First-principles data

K<sub>3</sub>Cs<sub>3</sub>O<sub>2</sub>Br<sub>2</sub> (Fmmm) was studied in DFT (PBE), where its formation energy from the elements equals -1.32 eV atom⁻¹. Within DFT (LDA), ordered Cd<sub>0.5</sub>Zn<sub>0.5</sub>Se (P3m1) (remark: doubtful: it includes the strain energy of another functional's geometry) is found to have a formation energy from the elements of -0.57 eV atom⁻¹.